Computed values

With r2SCAN meta-GGA, we obtain for Ca2Sn3O8 (space group C2/m) a mean on site force constant (Ca) of 127 N/m, a mean on site force constant (Sn) of 434 N/m and a mean on site force constant (O) of 202 N/m. With r2SCAN+rVV10, we obtain for Dy2CdS4 (space group Fd-3m) a mean on site force constant (Dy) of 147 N/m, a mean on site force constant (Cd) of 82 N/m and a mean on site force constant (S) of 114 N/m.